* Ga3AlN2P2 (Cm): HSE06 calculated band gap E_g 0.85 eV
* NiRe2O8 (P-3m1), +3% biaxial strain in the (0001) plane, other dimensions held: evGW@r2SCAN calculated band gap E_g 6.56 eV
* Ba2PbSrO4 (P4/mmm): GW (G0W0 from HSE06) calculated band gap E_g 2.52 eV
* CdAlAsSe (R3m): HISS calculated band gap E_g 2.36 eV
* CaTlInBrCl3 (Cm): HSE06 calculated band gap E_g 4.06 eV
* AuInSb (R-3m): WC calculated band gap E_g 0.00 eV
* GeClBr (Pnma): PBE0-1/3 calculated band gap E_g 4.83 eV
* LaAg4In (F-43m): LDA (remark: doubtful: the gap is so narrow that the bands may be crossed or inverted) calculated band gap E_g 0.14 eV
* Cu2AlBSe4 (I-4): PBEsol+D3 calculated band gap E_g 1.32 eV
* CdZn3SeTe3 (Amm2): r²SCAN calculated band gap E_g 1.36 eV
* Ti6BSi2 (P-62m): r²SCAN calculated band gap E_g 0.00 eV
* Li3Cl2At (Imm2), +1.2% biaxial strain in the (001) plane: HSE06 calculated band gap E_g 4.24 eV
* In2LuAlSe6 (R3): DD-PBE0 calculated band gap E_g 1.33 eV
* Au2Cu2SnSb (I4mm), +2% biaxial strain in the (001) plane: r²SCAN calculated band gap E_g 0.00 eV
* Pt2AgCu3 (P4/mmm): r2SCAN+D3(BJ) calculated band gap E_g 0.00 eV
* Ta3NbRe2 (P4/mmm): vdW-DF-cx calculated band gap E_g 0.00 eV